DFT results

| Formula | Space group | System | Method | Remark | Near-Fermi-level density of states (DOS, window half-width ≈ 0.2 eV) [states/eV per atom] |
|---|---|---|---|---|---|
| Hf<sub>3</sub>Ge | Pm-3n | on the lattice of Nb3Ge | LDA | - | 1.049 |
| CdZnO<sub>2</sub> | R-3m | - | PBEsol | doubtful | 0.021 |